DFT results

crystal	symmetry	functional	square root of the a-axis mean-square displacement of Zn at 298 K [angstrom]	root mean square displacement (RMSD) of Zn along the crystallographic b axis at 298 K [angstrom]	root-mean-square displacement of zinc along the c axis at 298 K [angstrom]	square root of the a-axis mean-square displacement of Ge at 298 K [angstrom]	root mean square displacement (RMSD) of Ge along the crystallographic b axis at 298 K [angstrom]	root-mean-square displacement of germanium along the c axis at 298 K [angstrom]
ZnGeO3 (zinc metagermanate)	#15	r²SCAN	0.099	0.088	0.080	0.069	0.072	0.070